The neutral V_{O} defect in Cu1 O11 P4 (space group P1̄) (2i, frac. coords. 0.04 0.72 0.95, μ_O at the O-rich limit) was studied in DFT (r2SCAN), where its formation enthalpy equals 3.4 eV.
Within DFT (r2SCAN), the neutral V_{O} defect in Aurivillius-phase SrBi₂Ta₂O₉ (space group Cmc2₁) (8b site (0.25, 0.02, 0.3), under O-rich conditions) is found to have a formation enthalpy of 3.8 eV.
Within DFT (r2SCAN), the neutral V_{Zn} defect in Rh₈Zn₅B₄ (rhodium zinc boride) (space group Cmmm) (Zn-rich environment, lattice site 4h, frac. coords 0.15 0 0.5) is found to have a formation enthalpy of 1.4 eV.
The neutral V_{Co} defect in thiospinel Ni₂CoS₄ (Co-rich) was studied in DFT (r2SCAN), where its formation enthalpy equals 1.9 eV.
Within DFT (r2SCAN), a neutral Nb vacancy in Nb3B4 (space group Immm) (site 2a at 0 0 0, Nb-rich) is found to have a formation enthalpy of 3.3 eV.
A neutral Cu vacancy in BiCuOSe (space group P4/nmm) (Cu-rich) was studied in DFT (r2SCAN), where its formation enthalpy equals 0.1 eV.
Within DFT (r2SCAN), the neutral V_{Cu} defect in Ag1 Cu2 P1 S4 (space group Pmn2₁) (Cu-rich) is found to have a formation enthalpy of 0.4 eV.
The neutral V_{Al} defect in intermetallic Ti₆PdAl₃ (space group P2₁/m) (2e site (0.6, 0.25, 0.74), under Al-rich conditions) was studied in DFT (r2SCAN), where its formation enthalpy equals 2.7 eV.
Within DFT (r2SCAN), the neutral V_{Cu} defect in intermetallic Sc₄Pt₃Cu (space group R3̄m) (Cu-rich) is found to have a formation enthalpy of 0.3 eV.
Within DFT (r2SCAN), the neutral V_{S} defect in AgCrS₂ (silver chromium sulfide) (space group R3m) (under S-rich growth conditions, 3a site at x = 0, y = 0, z = 0.42) is found to have a formation enthalpy of 2.6 eV.
The neutral V_{Si} defect in orthorhombic SiS₂ (Si-rich) was studied in r2SCAN+rVV10, where its formation enthalpy equals 5.0 eV.
Within DFT (r2SCAN), the neutral V_{Sr} defect in intermetallic Sr₈Al₇ (space group P2₁3) (12b site (0.05, 0.76, 0.19), under Sr-rich conditions) is found to have a formation enthalpy of 1.8 eV.